Computed values

At the r2SCAN+rVV10 level, the H2Se/C54-TiSi2(001) adsorption system with a bare substrate (adsorbed as the whole molecule, 0.64 per square nanometre) (remark: the thin slab distorts; the surface is metastable, as it has a lower form; at best metastable, as a reacted form is lower in r2SCAN+rVV10) shows a deformation energy of the surface of 0.02 eV, a deformation energy of the adsorbate of 0.00 eV, an interaction energy of the deformed adsorbate and surface of -0.95 eV, a nonlocal dispersion term of the adsorption energy of -0.19 eV, a zero-point energy change on adsorption of 0.06 eV and a highest harmonic wavenumber of the adsorbate of 2339 cm-1.
At the LAK on r2SCAN geometries level, CdTe:Cu (F-43m, N_Cu = 4.5×10²⁰ cm⁻³, 3.12% of Cd sites) (periodically repeated neutral impurity, at the pure host's r2SCAN+rVV10 lattice constants, SOC not included) (remark: not checked against measurements) shows a Fermi level below the valence band edge of 0.096 eV and a Fermi level below the conduction band edge of 1.392 eV.
At the CCSD(T)//ωB97X-D3(BJ) level, the gas-phase dissociative electron attachment e⁻ + Se(NH2)(NEt2) → Se(NEt2) + NH2⁻ (remark: not checked against measurements) shows a thermochemical threshold energy at 0 K of 1.48 eV.
At the RPBE level, diffusion of the pair of substitutional B and a vacancy on Si sites along the coincidence interface of tetragonal MoSi2(110) with Ta-terminated WC-type TaN(0001) (matched at 4:9 surface cells, rotated by 0.1°, TaN strained by 2.8% and 2.5%) (remark: the same calculation in r2SCAN missed its lab check; an idealized interface) shows a migration barrier (along [-111]) of 2.36 eV, a migration barrier (in the plane, perpendicular to [-111]) of 2.36 eV, a migration barrier in the easiest direction minus the bulk's of 1.81 eV and a migration barrier in the easiest direction minus the bulk's, plus the segregation energy of -0.54 eV.